Calculated properties

Compound	System	Theory	Remark	Co 2p3/2 relative binding energy (substrate line set to zero) [eV]	Co 2p3/2 initial-state shift vs. the substrate line [eV]	Co 2p3/2 final-state shift vs. the substrate line [eV]
pristine cobalt (0001) substrate	surface Co atom (bonded to 9 Co, and to Si of the adsorbate; 0.1 Å below the adsorbate-free surface's top heavy atom) beside reacted SiCl4 (split into Cl2Si (on Co) and 2 × Cl (on Co)), coverage = 1.19/nm2	r²SCAN ΔSCF on r²SCAN+rVV10 geometries	its lab check passed, but had no case like this; other products may be lower; about the mean of a spin-split line	0.02	-0.16	0.18